Simulation summary

r²SCAN+rVV10 run on hydroxylated α-cristobalite SiO₂(101) (single silanols, 4.9 OH/nm²), band of the bend of OH bonded to Si and Zn (one mode per cell) at the reacting site after the step Zn-O-H* + Hf(NMe2)4 → Zn-O-Hf(NMe2)3* + HNMe2 (earlier: ZnMe2 binds at O-H and loses Me as CH4, then H2O replaces the grafted group's Me with OH, releasing CH4), 1.6 nm² supercell (remark: not checked against measurements; the product may have lower forms) finished: infrared intensity (per cell, field normal to the surface) = 29 km/mol
rev-vdW-DF2 run on β-Si₃N₄(0001) covered with NH₂ (6.0 nm⁻²) and NH (6.0 nm⁻²), band of the rock of NH2 bonded to Si (the higher in wavenumber of 2 such; 3 modes per cell) at the reacting site after the step N-H* + HfI4 → N-HfI3* + HI, 1.5 nm² supercell (remark: not checked against measurements; the product may have lower forms) finished: infrared intensity (per cell, field normal to the surface) = 4.9 km/mol